First-principles data

Task: estimate the r2SCAN+rVV10 result for an unsupported 6-cation-layer slab model of the rutile (P42/mnm) SnO<sub>2</sub> (100) surface (under +2% biaxial strain, clean surfaces) (remark: not checked against measurements).
Answer: in-plane stress along the 3.27 Å cell edge in the bulk crystal at the same strain (tensile positive) 7.42 GPa, σ<sub>22</sub> for bulk material strained to match the film (axis 2 in-plane and perpendicular to the 3.27 Å cell edge, tension positive) 3.62 GPa, absolute off-diagonal in-plane stress σ<sub>xy</sub> of the equally strained bulk crystal (x ∥ 3.27 Å lattice vector) 0.01 GPa, surface stress f along the 3.27 Å cell axis (f > 0 for tension) 4.70 N/m, diagonal component of the surface stress tensor perpendicular to the 3.27 Å lattice vector (tension taken as positive) -1.02 N/m and unsigned shear surface stress along the cell's 3.27 Å side 0.00 N/m